crystal; symmetry; system; method; remark; result
MnCo3PbGa3; #146; biaxial ε∥ = +2%, (0001) plane; DFT (PBEsol); -; "density of states within about 0.2 eV of the Fermi energy 0.523 states/eV per atom; spin polarization around the Fermi energy -21.48 %; maximum local spin moment 3.059 μ_B; strain energy per atom 3.800 meV atom⁻¹; ⟨σ∥⟩ (tension positive) 1.649 GPa"
ordered In0.5Al0.5As0.25Sb0.75; #160; -; DFT (PBEsol); -; density of states within about 0.2 eV of the Fermi energy 0.032 states/eV per atom
In2NP; #187; -; optB88-vdW; doubtful; density of states within about 0.2 eV of the Fermi energy 0.263 states/eV per atom
rock-salt ScBi; #225; -; LDA+SOC; -; "density of states within about 0.2 eV of the Fermi energy 0.230 states/eV per atom; ⟨vF⟩ 5.747 10⁵ m/s"
ordered PdNiGe0.5Si1.5; #6; biaxial ε∥ = -3.6%, (010) plane; DFT (r2SCAN); -; density of states within about 0.2 eV of the Fermi energy 0.251 states/eV per atom
Fe3NiP4; #6; -; DFT (LDA); -; density of states within about 0.2 eV of the Fermi energy 0.372 states/eV per atom
PbSi2Ge3; #156; same cell size and shape as SnSi2Ge3; DFT (PBE); -; density of states within about 0.2 eV of the Fermi energy 0.149 states/eV per atom
ordered Sc0.5In0.5ZrN2; #65; -; DFT (r2SCAN); -; density of states within about 0.2 eV of the Fermi energy 0.228 states/eV per atom
Si2GeC; Cm; +2% uniaxial strain along [010]; DFT (PBE); -; density of states within about 0.2 eV of the Fermi energy 0.164 states/eV per atom
α-Sn; -; at p = 1.5 GPa; PBEsol+SOC; -; density of states within about 0.2 eV of the Fermi energy 0.052 states/eV per atom
B2 CoAl; Pm-3m; -1% biaxial strain in the (001) plane; WC; -; "density of states within about 0.2 eV of the Fermi energy 0.427 states/eV per atom; ⟨vF⟩ 2.864 10⁵ m/s"
Pt3Ni3P2; #115; -; DFT (PBEsol); -; density of states within about 0.2 eV of the Fermi energy 0.871 states/eV per atom
Ag2InTaO5; #99; -; DFT (PBE); doubtful; density of states within about 0.2 eV of the Fermi energy 0.053 states/eV per atom
Ti2CO; #166; -; DFT (PBE); -; "density of states within about 0.2 eV of the Fermi energy 0.438 states/eV per atom; ⟨vF⟩ 4.436 10⁵ m/s"
LiHfZr2; #25; uniaxial [001] strain of +1.5%; DFT (PBEsol); -; "density of states within about 0.2 eV of the Fermi energy 1.224 states/eV per atom; ⟨vF⟩ 2.484 10⁵ m/s; strain energy per atom 0.573 meV atom⁻¹; σ_uniaxial (tensile > 0) 0.747 GPa"
DyFeNi4; #187; -; DFT (PBE); -; "density of states within about 0.2 eV of the Fermi energy 1.613 states/eV per atom; spin polarization around the Fermi energy -71.18 %; maximum local spin moment 4.722 μ_B"
WTaSe4; #187; -; rev-vdW-DF2; -; density of states within about 0.2 eV of the Fermi energy 0.446 states/eV per atom
NaAu; Fd-3m; -; DFT (PBEsol); -; density of states within about 0.2 eV of the Fermi energy 0.304 states/eV per atom
BaAg2Pb; R-3m; -1% uniaxial strain along [0001]; DFT (PBE); -; "density of states within about 0.2 eV of the Fermi energy 0.309 states/eV per atom; ⟨vF⟩ 6.977 10⁵ m/s; σ_uniaxial (tensile > 0) -0.347 GPa"
L11 PtCu; -; at p = 12 GPa; LAK; -; "density of states within about 0.2 eV of the Fermi energy 0.368 states/eV per atom; ⟨vF⟩ 8.409 10⁵ m/s; enthalpy per atom referenced to the CsCl-type polymorph -48.73 meV atom⁻¹"
SrZrNi4P4; C2/m; -1.5% biaxial strain in the (100) plane; optB88-vdW; -; density of states within about 0.2 eV of the Fermi energy 0.314 states/eV per atom
ordered PdGe0.5Si0.5; #31; -; DFT (PBE); -; density of states within about 0.2 eV of the Fermi energy 0.269 states/eV per atom
MnAuNiIn; F-43m; -; DFT (PBEsol); -; "density of states within about 0.2 eV of the Fermi energy 0.570 states/eV per atom; ⟨vF⟩ 5.772 10⁵ m/s; spin polarization around the Fermi energy -29.57 %; maximum local spin moment 3.687 μ_B"
Ru2Ni; #225; -; DFT (LDA); -; "density of states within about 0.2 eV of the Fermi energy 1.613 states/eV per atom; ⟨vF⟩ 3.523 10⁵ m/s"